Calculated properties

DFT-HSE06 gives LiBi2GaO4F2 (space group P2/c, monoclinic) an E_f of -1.8 eV atom⁻¹. HSEsol gives Ba2TiSnO6 (space group Fm-3m) an E_f of -2.9 eV atom⁻¹. DFT-PBE predicts that silver selenogallate (space group Pna21, orthorhombic) has an E_f of -0.5 eV atom⁻¹. When AgGaSe2 (I-42d) is measured, the formation enthalpy is -239.4 kJ/mol (298 K, EMF). r2SCAN+rVV10 predicts that lead bismuth oxybromide (space group P4/mmm, tetragonal) has an E_f of -1.4 eV atom⁻¹. DFT-PBE predicts that Ti5Nb8 (space group I4/m, tetragonal) has an E_f of 0.0 eV atom⁻¹. HSE06+D3 predicts that Bi2TeSI2 (space group Pmn21, orthorhombic) has an E_f of -0.4 eV atom⁻¹. DFT-r2SCAN gives GdCuOSe (space group P4/nmm, tetragonal) an E_f of -2.1 eV atom⁻¹. DFT-r2SCAN gives Y2Cu2In (space group P4/mbm, tetragonal) an E_f of -0.4 eV atom⁻¹. DFT-r2SCAN gives HfZrN2 (space group P63/mmc, hexagonal) (spin-restricted) an E_f of -2.0 eV atom⁻¹. DFT-r2SCAN predicts that MgCuAs (space group Pmm2, orthorhombic) has an E_f of -0.3 eV atom⁻¹. DFT-r2SCAN gives NaMoSi2O6 (space group P-1, triclinic) an E_f of -2.6 eV atom⁻¹. DFT-PBE gives RbICl (space group I4/mmm, tetragonal) an E_f of -1.3 eV atom⁻¹.